formula	symmetry	system	functional	remark	computed minimum direct energy gap [eV]
In$_{4}$AlN$_{5}$	I$\bar{4}$m2, tetragonal	(100)-oriented surface, 6.9 Å film	HSE06	doubtful: the cells may differ in a second way, such as a distortion that only some of them made, so their differences needn't come from the stated change	1.443